[the Bethe-Salpeter equation (on r²SCAN's bands)] γ-SeO₂ (space group Pmc2₁): lowest singlet exciton binding energy from the Bethe–Salpeter equation = 1.278 eV, E(S_1) − E(T_1) = 473.3 meV, polarization-maximized oscillator strength of the lowest bright excitonic transition = 7.0 per nm³, total oscillator strength density of the lowest-lying bright exciton = 2.33 per nm³, energy of the first non-dark singlet exciton relative to the lowest singlet = 0.000 meV, first bright exciton energy above S_1 = 0.000 meV
[the Bethe-Salpeter equation (on r²SCAN's bands)] wolframite InTaO4 (space group P2/c): lowest singlet exciton binding energy from the Bethe–Salpeter equation = 0.748 eV, E(S_1) − E(T_1) = 119.9 meV, polarization-maximized oscillator strength of the lowest bright excitonic transition = 0.4 per nm³, total oscillator strength density of the lowest-lying bright exciton = 0.136 per nm³, energy of the first non-dark singlet exciton relative to the lowest singlet = 106 meV, first bright exciton energy above S_1 = 106 meV